Calculated properties

With HSE06 on r2SCAN geometries, we obtain for a Ga atom (neighbours O at 1.82, 1.83 and 1.83 Å; H at 1.64 Å; nearest metal Ga at 3.14 Å; 1.64 Å from the defect) at an O vacancy holding two H (charge +2; as one H on metal and a hydroxyl; the missing O was bonded to 1 In and 2 Ga; nearest metals Ga at 1.9 Å, In at 2.1 Å, Ga at 2.5 Å, In at 3.1 Å and Ga at 3.5 Å) in amorphous indium gallium zinc oxide with an atomic ratio of In:Ga:Zn = 2:3:1 (remark: such values missed their lab check; a learned potential made the glass; the sign means little, as η is near 1) a ⁷¹Ga quadrupole coupling C_Q (eQV_zz/h) of 7.3 MHz and a quadrupole asymmetry parameter η of 0.96.

Calculations on a Ga atom (with a share of the trapped electrons; neighbours O at 1.88, 1.88 and 1.90 Å; nearest metal Zn at 2.49 Å; 1.61 Å from the defect) at an O vacancy with one H 3.6 Å away (charge -1; as H on metal; the missing O was bonded to 1 Ga and 3 Zn; the metals nearest to the vacant site are Zn at 1.2 Å, Ga at 1.6 Å, Zn at 2.4 Å, Ga at 3.0 Å and Ga at 3.5 Å) in amorphous indium gallium zinc oxide with an atomic ratio of In:Ga:Zn = 1:3:2 with LAK on r2SCAN geometries (remark: such values missed their lab check; a learned potential made the glass; metals trap two of the electrons, and in HSE06 such forms are almost never as stable as charge +1; the sign means little, as η is near 1) yield a ⁷¹Ga quadrupole coupling C_Q (eQV_zz/h) of 17.7 MHz and a quadrupole asymmetry parameter η of 0.92.

Calculations on a Ga atom (bonded to 5 O; to 4 O without the defect; 3.97 Å from the defect) at interstitial H (charge -1; as a hydroxyl; nearest metals In at 2.4 Å, Ga at 2.5 Å, In at 2.8 Å, In at 2.8 Å and In at 3.2 Å) in amorphous indium gallium zinc oxide with an atomic ratio of In:Ga:Zn = 2:1:1 with LAK on r2SCAN geometries (remark: such values missed their lab check; a learned potential made the glass; it may ionize in a larger cell; metals trap two of the electrons, and in HSE06 such forms are almost never as stable as charge +1; includes a lasting rearrangement of the glass) yield a ⁷¹Ga quadrupole coupling C_Q (eQV_zz/h) of -13.5 MHz.

Calculations on a Ga atom (with a share of the trapped electrons; neighbours O at 1.79, 1.91 and 2.03 Å; nearest metal Ga at 2.43 Å; 1.8 Å from the defect) at an O vacancy (charge 0; the missing O was bonded to 1 In and 2 Ga; nearest metals Ga at 1.3 Å, Ga at 1.8 Å, In at 2.4 Å, Ga at 3.3 Å and Ga at 3.6 Å) in amorphous indium-gallium oxide (1:5 In:Ga) with r2SCAN (remark: such values missed their lab check; a learned potential made the glass) yield a ⁷¹Ga quadrupole coupling C_Q (eQV_zz/h) of -35.3 MHz and a quadrupole asymmetry parameter η of 0.57.

Calculations on a Ga atom (bonded to 4 O; 3.54 Å from the defect) at an O vacancy holding one H (charge +1; as H on metal; the missing O was bonded to 2 Ga and 2 Zn; nearest metals Ga at 2.2 Å, Zn at 2.4 Å, Ga at 2.4 Å, Zn at 2.6 Å and Ga at 3.5 Å) in amorphous gallium-zinc oxide (2:1 Ga:Zn) with HSE06 on r2SCAN geometries (remark: such values missed their lab check; a learned potential made the glass) yield a ⁷¹Ga quadrupole coupling C_Q (eQV_zz/h) of -14.5 MHz.

Calculations on a Ga atom (with a share of the trapped electrons; neighbours O at 1.85, 1.88 and 1.95 Å; nearest metal Zn at 2.50 Å; 1.69 Å from the defect) at an O vacancy with one H 2.2 Å away (charge -1; as H on metal; the missing O was bonded to 1 Ga and 2 Zn; the metals nearest to the vacant site are Zn at 1.6 Å, Ga at 1.7 Å, Zn at 1.7 Å, Zn at 2.7 Å and Zn at 3.3 Å) in amorphous InGaZnO4 with r2SCAN (remark: such values missed their lab check; a learned potential made the glass; it may ionize in a larger cell; metals trap two of the electrons, and in HSE06 such forms are almost never as stable as charge +1) yield a ⁷¹Ga quadrupole coupling C_Q (eQV_zz/h) of -20.9 MHz and a quadrupole asymmetry parameter η of 0.59.

With LAK on r2SCAN geometries, we obtain for a Ga atom (bonded to 4 O; 3.70 Å from the defect) at an O vacancy (charge +2; the missing O was bonded to 1 In, 1 Ga and 2 Zn; nearest metals In at 2.2 Å, Zn at 2.3 Å, Ga at 2.5 Å, Zn at 2.6 Å and In at 3.6 Å) in amorphous In-Ga-Zn oxide (In:Ga:Zn = 3:2:1) (remark: such values missed their lab check; a learned potential made the glass; includes a lasting rearrangement of the glass) a ⁷¹Ga quadrupole coupling C_Q (eQV_zz/h) of 3.7 MHz.

With r2SCAN, we obtain for a Ga atom (bonded to 4 O; 3.00 Å from the defect) at interstitial H (charge -1; as H on metal; nearest metals Ga at 1.6 Å, Ga at 2.3 Å, Ga at 2.6 Å, Ga at 3.0 Å and Ga at 3.2 Å) in amorphous gallium-zinc oxide (5:1 Ga:Zn) (remark: such values missed their lab check; a learned potential made the glass; usually not the lowest form at this charge) a ⁷¹Ga quadrupole coupling C_Q (eQV_zz/h) of 16.7 MHz and a quadrupole asymmetry parameter η of 0.85.

Calculations on a Ga atom (bonded to 5 O; to 4 O without the defect; 3.51 Å from the defect) at an O vacancy (charge +2; the missing O was bonded to 3 Ga; nearest metals Ga at 1.9 Å, Ga at 2.4 Å, Ga at 2.7 Å, Ga at 3.0 Å and Ga at 3.2 Å) in Ga2O3 in the amorphous state with HSE06 on r2SCAN geometries (remark: such values missed their lab check; a learned potential made the glass) yield a ⁷¹Ga quadrupole coupling C_Q (eQV_zz/h) of -19.9 MHz.

Calculations on a Ga atom (bonded to 5 O; 2.61 Å from the defect) at interstitial H (charge -1; as a hydroxyl; nearest metals Zn at 2.6 Å, Ga at 2.6 Å, Zn at 2.7 Å, Zn at 2.8 Å and Ga at 2.9 Å) in amorphous Ga-Zn oxide (Ga:Zn = 1:1) with HSE06 on r2SCAN geometries (remark: such values missed their lab check; a learned potential made the glass; metals trap two of the electrons) yield a ⁷¹Ga quadrupole coupling C_Q (eQV_zz/h) of -12.7 MHz.

Calculations on a Ga atom (with a share of the trapped electrons; neighbours O at 1.84, 1.85 and 2.01 Å; nearest metal In at 2.68 Å; 1.64 Å from the defect) at an O vacancy (charge 0; the missing O was bonded to 2 In and 1 Ga; nearest metals In at 1.6 Å, Ga at 1.6 Å, In at 2.3 Å, In at 3.2 Å and Ga at 3.5 Å) in amorphous indium-gallium oxide (3:1 In:Ga) with r2SCAN (remark: such values missed their lab check; a learned potential made the glass) yield a ⁷¹Ga quadrupole coupling C_Q (eQV_zz/h) of 28.3 MHz and a quadrupole asymmetry parameter η of 0.28.

Calculations on a Ga atom (bonded to 4 O; 3.10 Å from the defect) at an O vacancy (charge +2; the missing O was bonded to 1 Ga and 2 Zn; nearest metals Zn at 1.8 Å, Ga at 1.9 Å, Zn at 2.2 Å, Ga at 3.1 Å and Zn at 3.4 Å) in amorphous gallium-zinc oxide (1:2 Ga:Zn) with LAK on r2SCAN geometries (remark: such values missed their lab check; a learned potential made the glass; includes a lasting rearrangement of the glass; the sign means little, as η is near 1) yield a ⁷¹Ga quadrupole coupling C_Q (eQV_zz/h) of 15.3 MHz.

With r2SCAN with semicore states, we obtain for a Ga atom (bonded to 4 O at 1.85 to 1.89 Å) in amorphous indium gallium zinc oxide with an atomic ratio of In:Ga:Zn = 1:4:1 (undefected host, quenched structure no. 3) (remark: such values missed their lab check; a learned potential made the glass) a ⁷¹Ga quadrupole coupling C_Q (eQV_zz/h) of 18.6 MHz.

Calculations on a Ga atom (bonded to 4 O at 1.81 to 1.86 Å) in amorphous indium gallium zinc oxide with an atomic ratio of In:Ga:Zn = 2:1:3 (undefected host, quenched structure no. 5) with r2SCAN with semicore states (remark: such values missed their lab check; a learned potential made the glass) yield a ⁷¹Ga quadrupole coupling C_Q (eQV_zz/h) of 19.9 MHz.

Calculations on a Ga atom (bonded to 5 O at 1.89 to 2.17 Å) in amorphous indium gallium zinc oxide with an atomic ratio of In:Ga:Zn = 3:1:1 (undefected host, quenched structure no. 6) with r2SCAN with semicore states (remark: such values missed their lab check; a learned potential made the glass) yield a ⁷¹Ga quadrupole coupling C_Q (eQV_zz/h) of 16.2 MHz.

Calculations on a Ga atom (bonded to 4 O; 2.95 Å from the defect) at an O vacancy holding two H (charge +2; as one H on metal and a hydroxyl; the missing O was bonded to 3 Ga; nearest metals Ga at 1.8 Å, Ga at 2.3 Å, Ga at 2.7 Å, Ga at 3.0 Å and Ga at 3.0 Å) in amorphous indium-gallium oxide (1:2 In:Ga) with LAK on r2SCAN geometries (remark: such values missed their lab check; a learned potential made the glass) yield a ⁷¹Ga quadrupole coupling C_Q (eQV_zz/h) of 22.5 MHz.

Calculations on a Ga atom (bonded to 4 O; 2.75 Å from the defect) at interstitial H (charge -1; as a hydroxyl; nearest metals In at 2.4 Å, Ga at 2.4 Å, Ga at 2.5 Å, Ga at 2.8 Å and Ga at 3.1 Å) in amorphous indium-gallium oxide (1:1 In:Ga) with LAK on r2SCAN geometries (remark: such values missed their lab check; a learned potential made the glass; it may ionize in a larger cell; metals trap two of the electrons, and in HSE06 such forms are almost never as stable as charge +1) yield a ⁷¹Ga quadrupole coupling C_Q (eQV_zz/h) of 23.4 MHz.

Calculations on a Ga atom (bonded to 4 O; 2.43 Å from the defect) at interstitial H (charge -1; as H on metal; nearest metals Ga at 1.7 Å, Zn at 1.8 Å, Zn at 2.3 Å, Ga at 2.4 Å and Ga at 3.5 Å) in amorphous indium gallium zinc oxide with an atomic ratio of In:Ga:Zn = 1:1:2 with HSE06 on r2SCAN geometries (remark: such values missed their lab check; a learned potential made the glass; usually not the lowest form at this charge) yield a ⁷¹Ga quadrupole coupling C_Q (eQV_zz/h) of 17.1 MHz.

With HSE06 on r2SCAN geometries, we obtain for a Ga atom (bonded to 4 O; 3.11 Å from the defect) at an O vacancy with one H 3.0 Å away (charge -1; as H on metal; the missing O was bonded to 1 In and 2 Zn; the metals nearest to the vacant site are In at 1.5 Å, Zn at 1.7 Å, Zn at 2.6 Å, Ga at 3.1 Å and Zn at 3.1 Å) in amorphous indium gallium zinc oxide with an atomic ratio of In:Ga:Zn = 1:1:4 (remark: such values missed their lab check; a learned potential made the glass; metals trap two of the electrons, and in HSE06 such forms are almost never as stable as charge +1) a ⁷¹Ga quadrupole coupling C_Q (eQV_zz/h) of 23.0 MHz.

With r2SCAN, we obtain for a Ga atom (bonded to 5 O; 3.22 Å from the defect) at an O vacancy with one H 3.5 Å away (charge -1; as H on metal; the missing O was bonded to 1 In and 2 Ga; the metals nearest to the vacant site are In at 1.5 Å, Ga at 1.7 Å, In at 2.6 Å, Ga at 2.9 Å and Ga at 3.2 Å) in amorphous In-Ga-Zn oxide (In:Ga:Zn = 1:2:1) (remark: such values missed their lab check; a learned potential made the glass; metals trap two of the electrons, and in HSE06 such forms are almost never as stable as charge +1) a ⁷¹Ga quadrupole coupling C_Q (eQV_zz/h) of 6.1 MHz and a quadrupole asymmetry parameter η of 0.28.

Calculations on a Ga atom (with a share of the trapped electrons; neighbours O at 1.85, 1.88 and 1.90 Å; nearest metal Zn at 2.38 Å; 2.46 Å from the defect) at an O vacancy holding one H (charge -1; as H on metal; the missing O was bonded to 2 Ga and 1 Zn; nearest metals Ga at 1.7 Å, Zn at 1.9 Å, Ga at 2.5 Å, Zn at 3.2 Å and Ga at 3.3 Å) in amorphous indium gallium zinc oxide with an atomic ratio of In:Ga:Zn = 1:3:6 with r2SCAN (remark: such values missed their lab check; a learned potential made the glass; it may ionize in a larger cell; metals trap two of the electrons, and in HSE06 such forms are almost never as stable as charge +1) yield a ⁷¹Ga quadrupole coupling C_Q (eQV_zz/h) of 11.2 MHz and a quadrupole asymmetry parameter η of 0.74.